DFT results

AlN (aluminium nitride), complex formed by Al-site Sc and Al-site B, charge +1, spin 1/2, about Cs symmetry, nucleus: Al with 4 N at 1.88 to 1.90 Å, 4.61 Å from the atom with the most spin, mean of 2 alike / r2SCAN on HSE06 geometries (remark: the isotropic part lacks core polarization) / isotropic component of the aluminum-27 hyperfine interaction: 4.04 MHz / ²⁷Al anisotropic hyperfine constant b (A∥ = a + 2b): 1.31 MHz